Formula	Symmetry	Functional	Result
CrZrSi	Pnma, #62	DFT-r2SCAN	volume per atom 16.4 A^3/atom
η-Ta2N3(0 1 3)	-	DFT-PBEsol	γ_surf 1.84 J/m²
BeCu2SiTe4	I-42m, #121	DFT-r2SCAN	ρ_calc 5.58 g cm⁻³; ΔE vs. competing phases 35 meV per atom; atomisation energy per atom 3.35 eV atom⁻¹
WTa2B2	P4/mbm, #127	DFT-r2SCAN	modulus of elasticity in shear 224 GPa; Young's modulus (Y) 539 GPa
VCu3O6	Cmc21, #36	r2SCAN+U+rVV10	maximum magnetic moment on an individual atom 0.70 Bohr magnetons; saturation magnetization 0.00 T; energy change from FM to the most stable non-FM ordering -2 meV per magnetic atom
Zn2Au3Ba3	Cmcm, #63	DFT-PBEsol	modulus of elasticity in shear 13 GPa; Young's modulus (Y) 34 GPa
La4YIrSb2	Pnma	DFT-r2SCAN	modulus of elasticity in shear 28 GPa; Young's modulus (Y) 73 GPa
GaInTe3(0 2 1)	Cc, #9	DFT-r2SCAN	γ_surf 0.34 J/m²